Simulation summary

## acetylacetonate transfer from adsorbed Al(CH3CH(CH2)CH3)(acac) to the Al/Co-terminated CoAl(110) surface leaving adsorbed Al(CH3CH(CH2)CH3), acac: acetylacetonate
r2SCAN+rVV10//rev-vdW-DF2 results
remark: the same calculation in rev-vdW-DF2 missed its lab check; the program warned about an electronic state; the saddle has no imaginary mode on a rigid slab; DFT didn't follow the whole path; the slab's lower magnetic state isn't used
activation barrier from the adsorbed reactant: 0.86 eV